First-principles data

Q: What does ωB97X-D3(BJ) give for the transition state of the gas-phase ligand exchange Pt(MeCp)(CH3)3 + Si2H6 → PtH(MeCp)(CH3)2 + CH3SiH2SiH3 (singlet path)?
A: The interatomic distance R(Pt-C) of the cleaving bond is 2.14 Å, the bond order (Mayer) of the Pt–C bond undergoing cleavage is 0.86, the interatomic distance R(Si-H) of the cleaving bond is 1.64 Å, the bond order (Mayer) of the Si–H bond undergoing cleavage is 0.50, the length of the forming Pt–H bond is 1.67 Å and the Mayer bond order of the incipient Pt···H bond is 0.41.

Q: What does ωB97X-D3(BJ) give for an intermediate in the Pt(SiH₃)(CH₃)(CO)₂ + CH₄ channel of the gas-phase Pt(CH₃)₂(CO)₂ + SiH₄ reaction (singlet, with only the breaking Pt–C and forming Pt–Si bonds present among the reacting bonds)?
A: The r_Pt–C (bond cleaved in the reaction) is 2.10 Å, the Mayer bond order of the Pt–C bond broken in the reaction is 0.82, the r_H–Si (bond cleaved in the reaction) is 2.72 Å, the Mayer bond order of the H–Si bond broken in the reaction is 0.06, the Pt-Si bond distance (bond that forms during the reaction) is 2.41 Å and the Pt–Si Mayer BO (bond made in the reaction) is 0.71.

Task: estimate the ωB97X-D3(BJ) result for the gas-phase ligand exchange Pt(MeCp)(CH3)3 + Si2H6 → PtH(MeCp)(CH3)2 + CH3SiH2SiH3.
Answer: length of the reacting Pt–C bond in the first reactant 2.05 Å, Mayer bond order in reactant 1 of the Pt–C bond involved in the reaction 0.95, Hirshfeld charge of Pt in the first reactant 0.49 e, Si–H bond length (reacting bond, second reactant) 1.49 Å, MBO of the reacting Si–H bond in reactant 2 0.95 and q_Hirshfeld(Si) at the reaction site in reactant 2 0.2 e

Task: estimate the PBE0-D3(BJ) result for gaseous Pt(CO)3(PEt3).
Answer: d_Pt-C (central atom-ligand bond) 1.924 Å, d_Pt-P (central atom-ligand bond) 2.351 Å, intrinsic atomic orbital partial charge on the central platinum 0.72 e and net Bader charge on the Pt center 0.13 e

Q: What does ωB97X-D3(BJ) give for gaseous PtMe3⁺ (singlet, cation of: trimethylplatinum)?
A: The distance from central Pt to ligand C is 1.988 Å and the bond angle ∠(C–Pt–C) is 99 deg.

Q: What does ωB97X-D3(BJ) give for the gas-phase insertion Pt(CH3)2(cod) + SiCl2 → Pt(SiCl2CH3)(CH3)(cod) (cod: 1,5-cyclooctadiene)?
A: The internuclear distance R(Pt-C) of the ruptured bond in the reaction product is 3.62 Å, the product Mayer bond order for the broken platinum–carbon bond is 0.00, the new Pt–Si bond length in the product is 2.29 Å, the product Mayer bond order for the newly created Pt–Si bond is 0.91, the new Si–C bond length in the product is 1.86 Å and the product Mayer bond order for the newly created Si–C bond is 1.17.

Task: estimate the ωB97X-D3(BJ) result for an intermediate of the gas-phase ligand exchange Pt(MeCp)(CH3)3 + Al(CH3)2Cl → Pt(MeCp)(CH3)2Cl + Al(CH3)3 (singlet, with both the old and the new bonds).
Answer: r_Pt–C (bond cleaved in the reaction) 2.32 Å, Mayer bond order of the Pt–C bond broken in the reaction 0.33, r_Al–Cl (bond cleaved in the reaction) 2.21 Å, Mayer bond order of the Al–Cl bond broken in the reaction 0.87, Pt-Cl bond distance (bond that forms during the reaction) 2.62 Å and Pt–Cl Mayer BO (bond made in the reaction) 0.23